| Formula | System | Functional | Remark | Log10 of the reaction probability per collision from the gas (300 °C, if the layer doesn't block it) |
|---|---|---|---|---|
| reaction Ru(CH2CHCH2)2(cod)* → Ru(CH2CHCH2)(CH2CCH2)(cod)* + H* on Ru(0001) precovered with 1.9 CH2CHCH2 per nm² | 1.59 nm² cell, cod: 1,5-cyclooctadiene | harmonic transition-state theory on rev-vdW-DF2 | this method missed its lab check on clean surfaces' barriers; any barrier to entering the layer is left out; may be too fast, as any rise to the separated fragments isn't counted | 0.0 |
| the reaction MoCp2Cl2* → Mo(cyclo[CCHCHCHCH])CpCl2* + H* on Mo(110) precovered with 11.4 O per nm² | 1.75 nm² cell | harmonic transition-state theory on rev-vdW-DF2 | this method missed its lab check on clean surfaces' barriers; the layer has a lower arrangement that the search missed; the layer rearranges into a higher form than its reference, and a lower one may exist; any barrier to entering the layer is left out; may be too fast, as any rise to the separated fragments isn't counted | 0.0 |
| the reaction AlH(CH3)2* → Al(CH3)2* + H* on Al/Ni-terminated NiAl(110) precovered with 3.7 (Cp) per nm² | 1.64 nm² cell | harmonic transition-state theory on r2SCAN+rVV10//rev-vdW-DF2 | the same calculation in rev-vdW-DF2 missed its lab check on clean surfaces' barriers; the layer rearranges into a higher form than its reference, and a lower one may exist; any barrier to entering the layer is left out | 0.0 |
| reaction Al(C2H5)3* → Al(C2H5)2* + C2H5* on Al-terminated RuAl(100) precovered with 2.5 acac per nm² | 1.61 nm² cell, acac: acetylacetonate | harmonic transition-state theory on RPBE//rev-vdW-DF2 | may be too fast, as any rise to the separated fragments isn't counted | -32.0 |
| reaction (CH3)2NNH2* → N(CH3)2* + NH2* on Rh(111) precovered with 1.9 (MeCp) per nm² | lateral cell area: 1.57 nm² | harmonic transition-state theory on r2SCAN+rVV10//rev-vdW-DF2 | the same calculation in rev-vdW-DF2 missed its lab check on clean surfaces' barriers; any barrier to entering the layer is left out; the slab's lower magnetic state isn't used; may be too fast, as any rise to the separated fragments isn't counted | 0.0 |
| the reaction IrCp(CO)2* → IrCp(CO)* + CO* on Ir(111) precovered with 5.0 O per nm² | 1.61 nm² cell | harmonic transition-state theory on r2SCAN+rVV10//rev-vdW-DF2 | the same calculation in rev-vdW-DF2 missed its lab check on clean surfaces' barriers; may be too fast, as any rise to the separated fragments isn't counted | 0.0 |
| SiH3Cl* → SiH3* + Cl* on Co/Si-terminated CoSi(100) with 3.2 Me-amd per nm² | 1.56 nm² cell, Me-amd: N,N'-dimethylacetamidinate | harmonic transition-state theory on r2SCAN+rVV10//rev-vdW-DF2 | the same calculation in rev-vdW-DF2 missed its lab check on clean surfaces' barriers; the layer has a lower arrangement that the search missed; the slab's lower magnetic state isn't used | -3.3 |
| decomposition of adsorbed HCN to adsorbed CH and adsorbed N on silicon-terminated tetragonal WSi2(112) with 12.1 preadsorbed nitrogen atoms per square nanometer | lateral cell area: 1.24 nm² | harmonic transition-state theory on r2SCAN+rVV10//rev-vdW-DF2 | the same calculation in rev-vdW-DF2 missed its lab check on clean surfaces' barriers; the layer has a lower arrangement that the search missed; the barrier may be too high, as the path starts above the reactants' lowest state; the saddle has no imaginary mode on a rigid slab; the surface itself rearranges; counts from the reactant's rearranged layer; the top may be too high, as its layer is in a higher form than the reactant's; may include a further rebuilding of the surface; a lower path, on which other bonds change too, may exist; the barrier may be too low, as DFT didn't follow the whole path; any barrier to entering the layer is left out | -0.3 |